Simulation summary

At the ωB97M-V//ωB97X-D3(BJ) level, gaseous LaH3 (name: lanthanum trihydride) shows a lanthanum 5d content of the orbital containing the added electron in the relaxed negative ion of 41 %, a lanthanum 6s content of the orbital containing the added electron in the relaxed negative ion of 31 %, a proportion of the additional electron's orbital in the relaxed negative ion not described by the free atoms' occupied shells of 26 % and an rms radius of the added electron's orbital at the anion equilibrium geometry of 2.6 Å.

According to ωB97M-V//ωB97X-D3(BJ), gaseous LaCl3(NHMe2) (name: trichloro(dimethylamine)lanthanum) has a lanthanum 5d content of the orbital containing the added electron in the relaxed negative ion of 56 %, a lanthanum 6s content of the orbital containing the added electron in the relaxed negative ion of 37 %, a proportion of the additional electron's orbital in the relaxed negative ion not described by the free atoms' occupied shells of 7 % and an rms radius of the added electron's orbital at the anion equilibrium geometry of 2.4 Å.

According to ωB97M-V//ωB97X-D3(BJ), gaseous La(SMe)3 (name: tris(methanethiolato)lanthanum) has a lanthanum 5d content of the orbital containing the added electron in the relaxed negative ion of 46 %, a lanthanum 6s content of the orbital containing the added electron in the relaxed negative ion of 38 %, a proportion of the additional electron's orbital in the relaxed negative ion not described by the free atoms' occupied shells of 13 % and an rms radius of the added electron's orbital at the anion equilibrium geometry of 2.5 Å.

According to ωB97M-V//ωB97X-D3(BJ), gaseous LaBr (name: lanthanum monobromide) has a lanthanum 5d content of the orbital containing the added electron in the relaxed negative ion of 80 %, a lanthanum 6s content of the orbital containing the added electron in the relaxed negative ion of 11 %, a proportion of the additional electron's orbital in the relaxed negative ion not described by the free atoms' occupied shells of 8 % and an rms radius of the added electron's orbital at the anion equilibrium geometry of 2.0 Å.